Calculated properties

orthorhombic Sc₄As₃S (Cmmm)
functional: DFT (r2SCAN)
density of states within about 0.4 eV of the Fermi energy: 0.253 states/eV per atom

trigonal Pd₂LaCaAs₂ (P3̄m1)
functional: DFT (r2SCAN)
density of states within about 0.4 eV of the Fermi energy: 0.314 states/eV per atom

tetragonal Pt₃TaCa₂Si₄ (P4̄m2), neutral missing Ta atom (v_Ta), calculated in a cell of 40 atoms
functional: TM
density of states within about 0.4 eV of the Fermi energy: 0.441 states/eV per atom

ZrNi2Ge3 (I4/mmm), As substituting for Ge (5-fold site), 1 in 12
functional: DFT (PBEsol)
density of states within about 0.4 eV of the Fermi energy: 0.390 states/eV per atom

monoclinic Ni₆CoRuSi₈ (Pm), Ge-for-Si substitution (Ge_Si) (site 7 of 8), site fraction 1/16
functional: HSE12s
density of states within about 0.4 eV of the Fermi energy: 0.170 states/eV per atom

triclinic NbZr₂HfTe₈ (P1̄)
functional: MS-PBEl
density of states within about 0.4 eV of the Fermi energy: 0.433 states/eV per atom

tetragonal Rh₄MgCa₂As₃ (P4̄m2), Si-for-As substitution (Si_As) (4-fold site), site fraction 1/12
functional: DFT (r2SCAN)
density of states within about 0.4 eV of the Fermi energy: 0.427 states/eV per atom

cubic ordered Sr₀.₁₂₅Ca₀.₈₇₅ (Fm3̄m), Ba-for-Sr substitution (Ba_Sr), site fraction 1/4
functional: DFT (r2SCAN)
density of states within about 0.4 eV of the Fermi energy: 1.123 states/eV per atom

orthorhombic Cu₂GeS₃ (Imm2), As-for-S substitution (As_S) (next to 3 Cu and 1 Ge), site fraction 1/15
functional: TASK
density of states within about 0.4 eV of the Fermi energy: 0.182 states/eV per atom

trigonal Al₅InN₅As (P3m1)
functional: MS-B86bl
remark: doubtful: the cell isn't fully relaxed
density of states within about 0.4 eV of the Fermi energy: 0.108 states/eV per atom

InAl3B4As8 (Cm), P substituting for As (site 7 of 8), 1 in 24
functional: DFT (r2SCAN)
density of states within about 0.4 eV of the Fermi energy: 0.063 states/eV per atom

orthorhombic AlAg (Fmm2), Pb-for-Ag substitution (Pb_Ag) (site 2 of 4), site fraction 1/12
functional: HISS
density of states within about 0.4 eV of the Fermi energy: 0.314 states/eV per atom

La8Rh3Co (R-3m), neutral Co-on-Rh antisite, 24-atom cell
functional: hybrid DFT (HSE06)
density of states within about 0.4 eV of the Fermi energy: 0.795 states/eV per atom

tetragonal AlCuCa (I4/mmm), neutral Cu self-interstitial (Cuᵢ), calculated in a cell of 30 atoms
functional: hybrid DFT (HSE06)
density of states within about 0.4 eV of the Fermi energy: 0.270 states/eV per atom

orthorhombic MoNb₂TaSe₈ (Pmm2), neutral missing Se atom (v_Se) (site 1 of 4), calculated in a cell of 24 atoms
functional: r2SCAN+rVV10
density of states within about 0.4 eV of the Fermi energy: 0.415 states/eV per atom

cubic Fe₁₃Ge₃ (Pm3̄m)
functional: OFR2
density of states within about 0.4 eV of the Fermi energy: 0.822 states/eV per atom
spin polarisation near the Fermi level: -33.26 %
max. atomic spin moment ms: 2.608 Bohr magnetons

monoclinic RuO₂ (C2/m), Cl-for-O substitution (Cl_O) (site 1 of 3), site fraction 1/24
functional: BEEF-vdW
density of states within about 0.4 eV of the Fermi energy: 0.632 states/eV per atom

La3Cu (Pnma)
functional: WC
density of states within about 0.4 eV of the Fermi energy: 1.337 states/eV per atom

hexagonal Nb₅Si₃ (P6₃/mcm), W-for-Si substitution (W_Si), 8.33% W doping
functional: DFT (PBEsol)
remark: doubtful: the cell may not be fully relaxed
density of states within about 0.4 eV of the Fermi energy: 0.725 states/eV per atom

tetragonal Ir₆TaZr (P4/mmm)
functional: MS0
density of states within about 0.4 eV of the Fermi energy: 0.534 states/eV per atom

monoclinic In₃CuAu₂Y₂Ca (Cm), Pt-for-Au substitution (Pt_Au), site fraction 1/6
functional: r2SCAN+SOC
density of states within about 0.4 eV of the Fermi energy: 0.444 states/eV per atom

V6Cr2Mo3In (Immm)
functional: hybrid DFT (HSE06)
density of states within about 0.4 eV of the Fermi energy: 0.548 states/eV per atom
E_mix (ref. V₆Cr₅In and V₆Mo₅In, both Immm): 20.38 meV/atom

LaY2In9 (P4/mmm), Sn substituting for In (site 3 of 4), 1 in 18
functional: hybrid DFT (HSE06)
density of states within about 0.4 eV of the Fermi energy: 0.384 states/eV per atom

tetragonal Pd₅Ti₃ (P4/mmm), Cd-for-Ti substitution (Cd_Ti) (next to 10 Pd and 4 Ti), site fraction 1/12
functional: DFT (r2SCAN)
density of states within about 0.4 eV of the Fermi energy: 0.739 states/eV per atom

orthorhombic Mo₆W₅V (Immm), Re-for-Mo substitution (Re_Mo) (next to 2 V and 6 W), site fraction 1/12
functional: hybrid DFT (HSE06)
density of states within about 0.4 eV of the Fermi energy: 0.352 states/eV per atom

hexagonal Al₃Ni₂Y (P6/mmm), Ga-for-Al substitution (Ga_Al) (site 1 of 2), site fraction 1/18
functional: AM05
density of states within about 0.4 eV of the Fermi energy: 0.468 states/eV per atom

tetragonal Ti₂C (I4₁/amd), Sn-for-Ti substitution (Sn_Ti), site fraction 1/16
functional: rev-vdW-DF2
density of states within about 0.4 eV of the Fermi energy: 0.571 states/eV per atom

hexagonal NiCo₆Ir (P6̄m2), neutral O interstitial (Oᵢ), calculated in a cell of 24 atoms
functional: hybrid DFT (HSE06)
remark: doubtful: the run may have ended in a false, metastable or unconverged electronic or spin state
density of states within about 0.4 eV of the Fermi energy: 0.289 states/eV per atom
spin polarisation near the Fermi level: -32.66 %
net magnetic moment of the simulation cell (spin only): 39.58 Bohr magnetons
max. atomic spin moment ms: 2.126 Bohr magnetons

monoclinic MoTa₃As₃P (Cm), neutral missing Ta atom (v_Ta) (site 1 of 3), calculated in a cell of 24 atoms
functional: DFT (r2SCAN)
density of states within about 0.4 eV of the Fermi energy: 0.333 states/eV per atom

β-MoGe2 (I4/mmm), Hf substituting for Mo, 1 in 16
functional: hybrid DFT (HSE06)
density of states within about 0.4 eV of the Fermi energy: 0.194 states/eV per atom

orthorhombic Pd₃PtSr₂Si₄ (C222), Ag-for-Pd substitution (Ag_Pd) (4-fold site), site fraction 1/9
functional: DFT (PBEsol)
density of states within about 0.4 eV of the Fermi energy: 0.466 states/eV per atom

RhPtAl2 (Cmmm), neutral Rh-on-Al antisite, 32-atom cell
functional: WC
density of states within about 0.4 eV of the Fermi energy: 0.328 states/eV per atom